Computed values

HfO2 [Pca21], Zr on Hf's site next to interstitial H, charge +1, C1 symmetry, local vibrational mode: the 3rd highest of 3, a bend or wag of H across its bond to O / PBEsol at r2SCAN's lattice (remark: may lie within the host's longitudinal optical band) / ω_harm 808 1/cm
F⁻ attack on a Si(OH)F2-GeH3 cluster representing SiGe with Si–Ge bond rupture in aqueous medium, microsolvated by 3 extra waters, 1 mol/L etchant, associative route, not the most favorable path found / ωB97M-V/SMD//B3LYP-D4 (remark: this method missed its lab check; ωB97M-V's barriers for Ge and SiGe are far above those from measured etch rates) / Gibbs free energy barrier at 25 °C (largest rise from the reactants or any preceding minimum) 53.9 kJ/mol